DFT results

Calculations on an As dangling bond (backed by one Al, one Ga and one In) near the interface of Al2O3 on As-terminated In0.5Ga0.5As(001) (1.1 Å into the In0.5Ga0.5As from interface 1, the upper As-terminated (001) face of In0.5Ga0.5As against Al2O3, total charge 0, reaction: As-H + H′2 → As-H′ + HH′) with r2SCAN+rVV10 (remark: one path at one site in one model; an end point may not be fully relaxed; the path dips below its end; not checked against measurements) yield an energy change of the reaction (products minus reactants) of 0.00 eV. With HISS, we obtain for an N vacancy near the interface of SiO2 on the polar faces of GaN (0.7 Å into the GaN from interface 2, the N face, (000-1), of GaN against SiO2, total charge +1, reaction: among the atoms of the N vacancy + H2, a step that breaks Ga-H and Si-H and forms Ga-H and Si-H) (remark: one path at one site in one model; the products have a lower arrangement; not checked against measurements) an energy change of the reaction (products minus reactants) of 0.57 eV. With LC-ωPBE, we obtain for a N3≡Ga• dangling bond near the SiO2/Al0.25Ga0.75N polar-face interfaces (0.6 Å into the Al0.25Ga0.75N from interface 1, the metal face, (0001), of Al0.25Ga0.75N against SiO2, total charge 0, reaction: among the atoms of Ga• + NH3, a step that breaks N-H and forms Ga-H) (remark: one path at one site in one model; not checked against measurements) an energy change of the reaction (products minus reactants) of 1.38 eV. With r2SCAN, we obtain for a regular Hf-O bond near the interface of HfO2/nitrided SiO2 on Si(001) (1.1 Å into the amorphous SiO2 from interface 2, the first interface of SiO2 with HfO2, total charge 0, reaction: Hf-O + HF → Hf-F + H-O) (remark: one path at one site in one model; may include a change elsewhere in the stack; the end is hardly a minimum; not checked against measurements) an energy change of the reaction (products minus reactants) of 1.70 eV. Calculations on a dangling bond of C3≡Si• type near the SiO2 interface with both polar faces of 4H-SiC (model 3) (0.6 Å into the 4H-SiC from interface 1, the Si face, (0001), of 4H-SiC against SiO2, total charge 0, reaction: Si• + H2O → Si-OH + H) with HSE06 (remark: one path at one site in one model; the released atom ends up bonded, not free; not checked against measurements) yield an energy change of the reaction (products minus reactants) of -2.29 eV. With HSE06+D3(BJ), we obtain for a regular Al-Sn bond near the interface of amorphous Al2O3 on SnO(001) (0.7 Å into the SnO from interface 1, total charge 0, reaction: Al-Sn + HF → Al-F + H-Sn) (remark: one path at one site in one model; may include a change elsewhere in the stack; the end differs between HSE06 and r2SCAN; not checked against measurements) an energy change of the reaction (products minus reactants) of -0.29 eV.